Crystal & Symmetry & Case & Theory & Remark & Total spin moment m$_{s}$ of the cell [Bohr magnetons] & Largest atomic spin magnetic moment [Bohr magnetons] \\
\hline
rock-salt PbTe & - & substitutional Re impurity at the Pb site, 6.25% Re doping & hybrid DFT (HSE06) & - & 1 & 0.895 \\
wurtzite GaN & P6$_{3}$mc, hexagonal & substitutional Ca impurity at the Ga site, on 1 of 18 sublattice sites & GAM & - & 0.999 & 0.154 \\
CrTlF$_{6}$ & R-3, rhombohedral & neutral antisite Cr on the Tl sublattice, supercell size: 32 atoms & DFT (LDA) & - & 15 & 2.777 \\
Hf4S2Se5Te & Pm & Br substituting for Se (site 5 of 5), 1 in 10 & r²SCAN+D3(BJ) & doubtful & 0.052 & 0.013 \\